Simulation summary

At the r²SCAN on HSE06 geometries level, the (Mg_Al + B_Al) complex in 2H-AlN (charge 0, spin 1/2, about Cs symmetry, nucleus: N with 1 B at 1.47 Å, 2 Al at 1.90 to 1.91 Å and 1 Mg at 2.12 Å, 3.26 Å from the atom with the most spin) (remark: in a test radical the isotropic part was over 25% off the all-electron value) shows a ¹⁴N isotropic hyperfine coupling constant of 2.65 MHz and a dipolar hyperfine coupling T of ¹⁴N (A∥ = A_iso + 2T) of 1.61 MHz.
According to HSE06, the Rh_Ga defect in wurtzite GaN (charge +1, spin 1/2, about C1 symmetry, nucleus: N with 3 Ga at 1.94 to 1.98 Å and 1 Rh at 2.00 Å, 2.0 Å from the atom with the most spin) has a ¹⁴N isotropic hyperfine coupling constant of 23.5 MHz, a dipolar hyperfine coupling T of ¹⁴N (A∥ = A_iso + 2T) of 8.94 MHz, a C_Q(¹⁴N) of 1.02 MHz, an electric field gradient asymmetry parameter of 0.34, a spin density integrated over the atom's Voronoi cell of 0.166 electrons and a PAW-sphere s spin population of the atom of 0.009 electrons.